First-principles data

Task: estimate the HSE06 (CP2K, on relaxed structures, arrangements: 3) result for diffusion of boron via Si⁰–Si²⁺–O in Si(001)/SiO2 interface model B (entry 34, d(Si–Si) = 2.34 Å, ∠Si–O–Si = 145°).
Answer: formation energy E_f relative to the atom in bulk crystalline Si 1.57 eV